compound	space group	method	result	lab value
cadmium monosulfide	R3m	r2SCAN+D4	lowest Γ-point phonon frequency excluding acoustic modes (imaginary reported as negative) 37.57 cm⁻¹; average electronic part of the relative permittivity 5.426; long-wavelength index of refraction (isotropic average) 2.329	CdS (P63mc): electronic permittivity = 5.23; CdS (wurtzite, P63mc): refractive index = 2.529
ZnSiS3	R-3	PBEsol	lowest Γ-point phonon frequency excluding acoustic modes (imaginary reported as negative) 56.55 cm⁻¹; average electronic part of the relative permittivity 7.939; long-wavelength index of refraction (isotropic average) 2.818; linear birefringence (e-ray index minus o-ray index) -0.386	-
NaAgS	Cmme	MACE-MPA-0 (machine-learned potential)	lowest Γ-point phonon frequency excluding acoustic modes (imaginary reported as negative) 42.34 cm⁻¹	-
potassium metaarsenate	R-3	r²SCAN	lowest Γ-point phonon frequency excluding acoustic modes (imaginary reported as negative) 143.8 cm⁻¹; average κ_L at 300 K 7.235 W m⁻¹ K⁻¹; κ_lat ⊥ c at 300 K 9.215 W m⁻¹ K⁻¹; lattice thermal conductivity parallel to c (300 K) 3.274 W m⁻¹ K⁻¹; isotropic average of the lattice thermal conductivity tensor at 300 K in the absence of isotopic disorder 7.256 W m⁻¹ K⁻¹	-